{"formula": "Mo₈Al₃B", "sg": "P422", "xc": "DFT-LDA", "formation energy from the elements [eV per atom]": -0.01}